DFT results

Compound, Symmetry, Case, Theory, Remark, Result
LiRh2As(110) slab, #225, 4.1 Å thin film, r2SCAN, -, density of electronic states g(E) within roughly 0.2 eV on either side of the Fermi level 0.645 states/eV per atom
Be9Mg2Ga, #189, -, r2SCAN, -, E_form 0.36 eV per atom
TiGeO4, #65, -, PBEsol, -, calculated Eg 1.15 eV
TiIrSi2(010) slab, #26, 4.7 Å thin film, r²SCAN+rVV10, doubtful: it includes the strain energy of another functional's geometry, surface energy σ 1.76 J/m²
TaNbP2, Imm2, "neutral Nb-on-Ta antisite, under -2% of biaxial strain in the (001) plane ({001} on the underlying tetragonal axes), 36-atom cell, from the pure elements", PET-OMat-S+D3(BJ) (machine-learned potential), -, energy of formation -0.10 eV
HgZnS2, #156, "Hg-site Al (site 3 of 3), on 1 of 9 sublattice sites", PBEsol, -, substitution energy E_sub -1.69 eV
ScIr3, -, "(111)-oriented film, thickness ≈ 9 Å, La substituted for the outermost Sc", rev-vdW-DF2, -, WF 2.68 eV
IrNiAs, #129, -, PBEsol, -, cell length a 3.603 Å; unit-cell parameter c 6.075 Å